Simulation summary

Crystal; Space group; System; Method; Bulk modulus [GPa]; experimental value
cubic CdS; F-43m, no. 216; -; DFT (PBEsol); 62; CdS (wurtzite, P63mc): bulk modulus 62 GPa (298 K)
BeMgZnTe3; P3m1, no. 156; -; PET-OMAD-S (machine-learned potential); 45; -
chalcopyrite CuGaSe2; I-42d, no. 122; -; DFT (PBEsol); 71; bulk modulus 71 GPa (chalcopyrite)
WNb3; P4/mmm; -; MACE-MPA-0 (machine-learned potential); 206; -
ZnAl2Se4; I-4, no. 82; on the lattice of CdAl2Se4; DFT (LDA); 34; ZnAl2Se4 (defect chalcopyrite, I-4): bulk modulus 43.7 GPa (second-order Birch-Murnaghan fit, high-pressure X-ray diffraction)
GaAlSb2; R-3m, no. 166; -; DFT (PBEsol); 65; -
LiNi2Si; Fm-3m, no. 225; -; DFT (PBEsol); 165; -
Pt; Fm-3m; -; AM05; 294; bulk modulus 273 GPa (300 K, Vinet fit, IXS)
α-Sn; -; at 2 GPa; DFT (PBEsol); 51; Sn (Fd-3m) at ambient pressure: bulk modulus 42.5 GPa (semiconducting form)
4H-ZnS; -; started as P63mc; PET-OMAD-S (machine-learned potential); 76; ZnS (zincblende, F-43m): bulk modulus 77 GPa
Cu; Fm-3m, no. 225; at 1.5 GPa; PET-OMAD-S (machine-learned potential); 159; Cu (Fm-3m) at ambient pressure: bulk modulus 137 GPa (300 K)
MoRhAl2; P4/mmm, no. 123; -; DFT (PBEsol); 193; -
Al3BN4; P-43m; -; PET-OMAD-S (machine-learned potential); 223; -
InAl3P4; I-42m, no. 121; -; PET-OMAD-S (machine-learned potential); 78; -
NaCl-type SnSb; -; -; PW91; 53; -
NaCl-type SrSe; -; -; DFT (PBEsol); 45; bulk modulus 45 GPa